compound	space group	case	method	remark	γ_surf [J/m^2]
tetragonal O4OsRb2(1 0 1) slab	I-42m	5.1-Å-thick slab	r2SCAN	-	0.13
cubic Ag2CuMg(1 1 0) slab	Fm-3m	8.9-Å-thick slab	SOGGA	doubtful: it includes the strain energy of another functional's geometry	1.21
orthorhombic Bi4S3Se3(1 1 0) slab	Pmc21	7.8-Å-thick slab	PET-OMAD-S (machine-learned potential)	-	0.40
monoclinic Ag4AuPd(0 1 0) slab	C2/m	6.1-Å-thick slab	PBEsol	-	1.29
SrAu4ZnIn	I-4m2	(100) surface, 7.1 Å film	PBEsol	-	0.90
MgGa5	C2/m	(110) surface, 3.7 Å film	LDA	doubtful: it includes the strain energy of another functional's geometry	0.82
rhombohedral CoIr(10-11) slab	R-3m	4.5-Å-thick slab	HSE06	doubtful: it includes the strain energy of another functional's geometry	2.41
monoclinic C6TiZr5(1 0 0) slab	C2/m	6.9-Å-thick slab	PBEsol	-	1.76
monoclinic Cu2GeHgS3Te(0 1 0) slab	Cm	7.9-Å-thick slab	optB88-vdW	doubtful: it includes the strain energy of another functional's geometry	0.46
orthorhombic AgS2Sb(0 1 0) slab	Pnma	9.6-Å-thick slab	r2SCAN+D3(BJ)-ATM+SOC	doubtful: it includes the strain energy of another functional's geometry	0.34
cubic Mo2NbTi(1 1 0) slab	Fm-3m	8.9-Å-thick slab	PET-MAD-S 1.6 (machine-learned potential)	-	2.53
Ge2Sb2SeTe4	Cm	(010) surface, 11.8 Å film	rMS-RPBEl	doubtful: it includes the strain energy of another functional's geometry	0.07
Mg2ScPd	F-43m	(110) surface, 9.4 Å film	r2SCAN+rVV10	doubtful: it includes the strain energy of another functional's geometry	1.11
orthorhombic NbRu2Ta2W(1 0 0) slab	Cmmm	8.9-Å-thick slab	HISS	doubtful: it includes the strain energy of another functional's geometry	3.14
rhombohedral CuRu3Ta2Ti2(11-20) slab	R3m	6.6-Å-thick slab	r2SCAN+D3(BJ)-ATM	doubtful: it includes the strain energy of another functional's geometry	2.54
tetragonal AgGaSc2(1 1 0) slab	P4/mmm	9.3-Å-thick slab	PBEsol	-	1.34